Within DFT (LDA), the (11-20) surface of Cd2SeTe in P3m1, trigonal (8.8-Å-thick slab) is found to have a CBM depth below vacuum of 4.24 eV. Within PBE+D3, the (0001) surface of beta-Sn3N4 (3.5-Å-thick slab) is found to have a CBM depth below vacuum of 4.89 eV. Within DFT-PBE, a 2D sheet of Pb2SO is found to have a CBM depth below vacuum of 2.92 eV. A (110) surface slab of InP (thickness ≈ 8 Å, As substituted for the outermost P) was studied in DFT-PBEsol, where its CBM depth below vacuum equals 3.84 eV. The (11-20) surface of In2AlSb3 in P3m1, trigonal (6.8-Å-thick slab) was studied in DFT (LDA), where its CBM depth below vacuum equals 4.66 eV. A sheet of HfZrS4 in P2/m (1 layer) was studied in optB88-vdW, where its CBM depth below vacuum equals 5.64 eV. The (010) surface of Al3P2As in Imm2, orthorhombic (17.6-Å-thick slab) was studied in DFT-PBE, where its CBM depth below vacuum equals 4.41 eV. Within HSE06@PBE, a 2D sheet of SiMoN2H4 in Amm2, orthorhombic (thickness 1 layer) is found to have a CBM depth below vacuum of 3.94 eV. The (010) surface of InAlN2 in Pna2_1, orthorhombic (10.0-Å-thick slab) was studied in DFT-PBEsol, where its CBM depth below vacuum equals 4.30 eV. Within DFT-PBEsol, the (001) surface of periclase (MgO) (4.2-Å-thick slab) is found to have a CBM depth below vacuum of 1.91 eV. As measured, MgO (rocksalt, Fm-3m) has an electron affinity of 0.85 eV (300 K). The (11-20) surface of Al2CS in R-3m, rhombohedral (9.6-Å-thick slab) was studied in rev-vdW-DF2, where its CBM depth below vacuum equals 4.62 eV. The (110) surface of HfSnS4 in Imma, orthorhombic (10.3-Å-thick slab) was studied in LAK, where its CBM depth below vacuum equals 4.93 eV.